DFT results

Within DFT-PBEsol, LiCaRuGa3 in R3m, #160 (+1.5% (0001) biaxial strain) is found to have a DOS near EF (about ±0.2 eV) of 0.636 states/eV per atom and a mean in-plane normal stress in the tension-positive convention of 2.051 GPa.
α-ThSi2-type LaGe2 in I41/amd was studied in TPSS, where its DOS near EF (about ±0.2 eV) equals 0.365 states/eV per atom.
D022 VNi3 in I4/mmm, #139 (-0.75% (001) biaxial strain) was studied in DFT (LDA), where its DOS near EF (about ±0.2 eV) equals 0.680 states/eV per atom and its average electron speed at the Fermi level equals 2.724 10⁵ m/s.
Within DFT (LDA), ZnRh2NiC in P4/mmm, #123 is found to have a DOS near EF (about ±0.2 eV) of 0.236 states/eV per atom.
AuCu4In in P3m1, #156 was studied in OFR2 (remark: doubtful), where its DOS near EF (about ±0.2 eV) equals 0.278 states/eV per atom.
Within DFT-HSE06, WNb in P21/m, #11 is found to have a DOS near EF (about ±0.2 eV) of 0.586 states/eV per atom and an average electron speed at the Fermi level of 6.497 10⁵ m/s.
Within DFT-r2SCAN, AuIn2 in Fm-3m, #225 (+1.6% uniaxial deformation along [111]) is found to have a DOS near EF (about ±0.2 eV) of 0.334 states/eV per atom, an average electron speed at the Fermi level of 11.93 10⁵ m/s and a stress along the uniaxial loading direction (positive for tension) of 0.639 GPa.
Within mBEEF, ordered SrRu2SiAs0.5P0.5 in Amm2, #38 (-1% uniaxial deformation along [010]) is found to have a DOS near EF (about ±0.2 eV) of 0.456 states/eV per atom, an energy relative to the unstrained structure of 1.433 meV per atom and a stress along the uniaxial loading direction (positive for tension) of -2.512 GPa.
BaAgZn2Ga in Imm2, #44 (external pressure of 4 GPa) was studied in r2SCAN+SOC, where its DOS near EF (about ±0.2 eV) equals 0.408 states/eV per atom.
ZrAuCu4 in F-43m, #216 (+0.8% (111) biaxial strain) was studied in DFT-PBEsol, where its DOS near EF (about ±0.2 eV) equals 0.560 states/eV per atom, its energy relative to the unstrained structure equals 1.677 meV per atom and its mean in-plane normal stress in the tension-positive convention equals 2.376 GPa.
Within PBEsol+D3(BJ), BaMgZn2Ga2 in P-3m1, #164 is found to have a DOS near EF (about ±0.2 eV) of 0.423 states/eV per atom.
Mo2Sn3Sb in Fmm2, #42 was studied in BEEF-vdW, where its DOS near EF (about ±0.2 eV) equals 0.526 states/eV per atom.
Within SCAN, Sr2Au3Ge in R-3m, #166 (+1.5% (0001) biaxial strain) is found to have a DOS near EF (about ±0.2 eV) of 0.371 states/eV per atom.
Within PBEsol+SOC, Y2TiIn2 in Immm, #71 (remark: doubtful: a missing or small moment may come from starting with too little spin, or none) is found to have a DOS near EF (about ±0.2 eV) of 1.426 states/eV per atom and a largest on-site spin moment of 0.001 μB.
TiNb2VN4 in Pmm2, #25 was studied in HISS, where its DOS near EF (about ±0.2 eV) equals 0.263 states/eV per atom.
Within DFT-HSE06, BaCaZn in P4/nmm, #129 is found to have a DOS near EF (about ±0.2 eV) of 0.876 states/eV per atom, a G_VRH of 11.40 GPa, a VRH-averaged elastic modulus E of 27.98 GPa, a C11 of 37.24 GPa, a C12 of 6.88 GPa and a C13 of 9.78 GPa.